DFT results

* MnPtBe in I4mm: r2SCAN meta-GGA bulk modulus 144 GPa